[HSE06] V5Cu in #123: DOS near EF (about ±0.4 eV) = 0.890 states/eV per atom
[r2SCAN] ordered Ag2In0.5Ga0.5 in #38, superlattice, 1/1 stacking: DOS near EF (about ±0.4 eV) = 0.267 states/eV per atom
[N12] ordered HfZrCSe0.5S0.5 in #187, superlattice, 3/3 stacking: DOS near EF (about ±0.4 eV) = 0.206 states/eV per atom
[TASK] ordered HfTiTe1.5Se1.5 in #6, superlattice, 1/1 stacking: DOS near EF (about ±0.4 eV) = 0.544 states/eV per atom
[PBEsol] ordered Zn0.5Hg0.5AsP in #160, superlattice, 2/2 stacking: DOS near EF (about ±0.4 eV) = 0.282 states/eV per atom
[r2SCAN] Zr8Co2IrPt in #90, superlattice, 2/2 stacking: DOS near EF (about ±0.4 eV) = 1.137 states/eV per atom
[WC] TiS in #187: DOS near EF (about ±0.4 eV) = 0.361 states/eV per atom
[LDA] ordered Zr0.5Ti0.5MoMgC in #156, superlattice, 1/1 stacking: DOS near EF (about ±0.4 eV) = 0.705 states/eV per atom
[HSE06] ordered AgZnIn0.5Ga0.5 in #6: DOS near EF (about ±0.4 eV) = 0.246 states/eV per atom
[LAK] SrPt2SnSi in #129 (remark: doubtful: the cells may differ in a second way, such as a distortion that only some of them made, so their differences needn't come from the stated change): DOS near EF (about ±0.4 eV) = 0.393 states/eV per atom
[LDA (VWN)] Rh3Sn in #221: DOS near EF (about ±0.4 eV) = 1.139 states/eV per atom
[HSE06] CuPdSn in #139: DOS near EF (about ±0.4 eV) = 0.302 states/eV per atom
[PBEsol] ordered NbCo2Al0.5Ga0.5 in #123, superlattice, 1/1 stacking: DOS near EF (about ±0.4 eV) = 0.521 states/eV per atom, spin polarization near the Fermi level = 11.97 %, maximum site-projected spin moment = 0.994 μB, magnetocrystalline anisotropy K per atom (K > 0 for an easy axis) = 0.000 meV per atom, E_MCA/V (easy axis positive) = 0.005 MJ/m³, element-resolved orbital moment for the most magnetic element = 0.034 μB
[LDA] ZrTl6 in #225: DOS near EF (about ±0.4 eV) = 0.548 states/eV per atom
[HSE06] TiRhCu4 in #216 (remark: doubtful: the average over energy may be far from the value at the Fermi level itself, and can even change the other way): DOS near EF (about ±0.4 eV) = 0.512 states/eV per atom
[r2SCAN] IrSi2 in C2/m: DOS near EF (about ±0.4 eV) = 0.270 states/eV per atom
[HSE06] Ti2Zn3Rh3 in #166, superlattice, 1/1 stacking: DOS near EF (about ±0.4 eV) = 0.549 states/eV per atom
[r2SCAN] Ta4MoWFe2 in P4/mmm, 1 + 1 superlattice: DOS near EF (about ±0.4 eV) = 0.687 states/eV per atom, spin polarization near the Fermi level = 16.17 %, maximum site-projected spin moment = 1.815 μB
[PBEsol] SrCaMg2Cu4 in P4/mmm, 1 + 1 superlattice: DOS near EF (about ±0.4 eV) = 0.437 states/eV per atom
[LDA (VWN)] ZrTiGe in #129: DOS near EF (about ±0.4 eV) = 0.851 states/eV per atom
[r²SCAN-L] ordered Hf0.5Ti0.5Ag in #11, superlattice, 2/2 stacking (remark: doubtful: the average over energy may be far from the value at the Fermi level itself, and can even change the other way): DOS near EF (about ±0.4 eV) = 0.509 states/eV per atom
[optB88-vdW] Yb2PdPtSb2 in #115, superlattice, 1/1 stacking: DOS near EF (about ±0.4 eV) = 0.699 states/eV per atom
[r2SCAN] ordered HfTaIn0.5Ga0.5 in #10, superlattice, 1/1 stacking: DOS near EF (about ±0.4 eV) = 0.622 states/eV per atom
[r²SCAN+rVV10] TiRhCu2Ni2 in #44, superlattice, 1/1 stacking (remark: doubtful: the average over energy may be far from the value at the Fermi level itself, and can even change the other way): DOS near EF (about ±0.4 eV) = 0.860 states/eV per atom